Calculated properties

zinc germanium dinitride (ZnGeN2) [R-3m], +1% equibiaxial strain in (10-10) | PBEsol | unit cell dimension a 2.952 Å | lattice parameter c 15.22 Å | D_calc 7.145 g/cc | mean NN distance 2.069 Å | smallest first-neighbour distance of nitrogen 2.026 Å | distance from nitrogen to the furthest atom in its first coordination sphere 2.244 Å